DFT results

Calculations on Cs2HF [#166] (+1.2% uniaxial strain parallel to [0001]) with r²SCAN+rVV10 yield a calculated electronic band gap of 3.49 eV. With PBEsol, we obtain for SrFeNO2 [#123] (at p = 2.5 GPa) a net spin moment of 0.39 μB/atom.